DFT results

r2SCAN+rVV10 run on bare monoclinic HfO2(001), Al atom (bonded to 3 Cl, and to 2 O of the surface) of intact adsorbed AlCl3, coverage 0.95 per nm² (remark: the surface is metastable, as it has a lower form; at best metastable, as a reacted form is lower) finished: d_min(Al–Cl) = 2.14 Å, longest Al–Cl bond length = 2.39 Å, minimum Al–O bond distance to the substrate = 1.83 Å, d_max(Al–O) to the surface = 1.84 Å, height along the surface normal, measured from the adsorbate-free slab's topmost heavy atom = 1.1 Å